Simulation summary

PBE0-D3(BJ)/SMD//B3LYP-D4 with no outer waters gives the aqueous conversion of [Co(CO3)(H2O)4] (distorted octahedral, quartet, ligand bound by 2 O) to [Co(CO3)(H2O)3] (trigonal bipyramidal, quartet, ligand bound by 2 O) (balanced by liquid water; ligand, in any protonation state: carbonate) (remark: not checked against measurements) a standard free energy change ΔG° at 25 °C of 6.3 kJ mol⁻¹.
LC-ωPBE-D3(BJ)/SMD//B3LYP-D4 with no outer waters predicts that the aqueous conversion of [Sb(H2PO4)(OH)2(H2O)2] (roughly square pyramidal, singlet, ligand bound by 1 phosphoryl O, protonated at phosphoryl O ×2) to [Sb(H2PO4)(OH)2] (trigonal pyramidal, singlet, ligand bound by 1 phosphoryl O, protonated at phosphoryl O ×2) (balanced by liquid water; ligand, in any protonation state: phosphate) (remark: not checked against measurements) has a standard free energy change ΔG° at 25 °C of -10.6 kJ mol⁻¹.